Calculated properties

At the GGA-PBEsol level, the neutral C interstitial (C_{i}) in TiCo2Al5 (space group I4/mmm, tetragonal) (32-atom cell, from the pure elements) shows an E_form of 0.14 eV.
At the GGA-PBEsol level, a neutral Ca-on-Se antisite (Ca_{Se}) (next to 3 Ca, 2 Sr and 1 Y) in SrCa2YSe4 (space group P2/m, monoclinic) (32-atom cell, from the pure elements) shows an E_form of 7.12 eV.
At the vdW-DF-C09 level, a neutral As vacancy (site 1 of 2) in In5As4Sb (space group Cm) (30-atom cell, from the pure elements) (remark: doubtful: it includes the strain energy of another functional's geometry) shows an E_form of 2.27 eV.
At the HSE level, a neutral Si vacancy in In2GeSiO7 (space group Cm) (44-atom cell, from the pure elements) shows an E_form of 13.81 eV.
According to HSE, the neutral Li interstitial (Li_{i}) in Ge3SSeTe (space group P1, triclinic) (36-atom cell, from the pure elements) (remark: doubtful: it includes the strain energy of another functional's geometry) has an E_form of -0.50 eV.
At the HSE level, a neutral P vacancy in Sr2Pd5P2 (space group P4/mmm) (36-atom cell, from the pure elements) (remark: doubtful: it includes the strain energy of another functional's geometry) shows an E_form of 1.54 eV.
At the HSE level, a neutral Hf vacancy (site 1 of 2) in HfAs (space group R3m) (28-atom cell, Hf-rich) (remark: doubtful: it includes the strain energy of another functional's geometry) shows an E_form of 2.64 eV.
According to MACE-MPA-0 (machine-learned potential), a neutral O vacancy defect (v_{O}) (next to 3 Mg and 1 Pd) in Mg2PdO4 (space group Imma, orthorhombic) (56-atom cell, from the pure elements) has an E_form of 2.62 eV.
At the GGA-PBEsol level, a neutral Co-on-La antisite in La3CoAl3Sn2 (space group P31m) (27-atom cell, from the pure elements) shows an E_form of 3.46 eV.
At the HSE level, a neutral N vacancy (site 3 of 7) in Sc3In3AlN7 (space group R3m) (42-atom cell, from the pure elements) (remark: doubtful: it includes the strain energy of another functional's geometry) shows an E_form of 4.60 eV.
According to r²SCAN, a neutral Nb-on-Ti antisite (Nb_{Ti}) in Ti2NbSi2 (space group P4/mbm, tetragonal) (30-atom cell, from the pure elements) has an E_form of 0.10 eV.
At the HSE level, a neutral Pd vacancy defect (v_{Pd}) in MgLa2Pd2 (space group P4/mbm, tetragonal) (30-atom cell, from the pure elements) (remark: doubtful: it includes the strain energy of another functional's geometry) shows an E_form of 1.97 eV.
At the HSE level, a neutral native Sr interstitial (Sr_{i}) in Li2SrSe2 (space group P-3m1, trigonal) (30-atom cell, from the pure elements) (remark: doubtful: it includes the strain energy of another functional's geometry) shows an E_form of 3.17 eV.
According to BEEF-vdW, a neutral In vacancy defect (v_{In}) in IrZnIn2 (space group P63/mmc, hexagonal) (32-atom cell, from the pure elements) (remark: doubtful: it includes the strain energy of another functional's geometry) has an E_form of -0.79 eV.
According to SOGGA, a neutral Ga vacancy defect (v_{Ga}) (site 4 of 5) in a sheet of InGa5TeSe5 (36-atom cell, from the pure elements) (remark: doubtful: it includes the strain energy of another functional's geometry) has an E_form of 3.06 eV.
At the r²SCAN level, a neutral S vacancy (next to 2 Sb and 1 Y) in K2YSbS4 (space group P2/m) (32-atom cell, from the pure elements) shows an E_form of 2.83 eV.